Simulation summary

- Re3SnAs6 (I4/mmm): r2SCAN+rVV10 calculated least direct gap 0.41 eV
- Th3TlN (Pm-3m): DFT (PBEsol) phonon-limited resistivity at 300 K 24 μΩ cm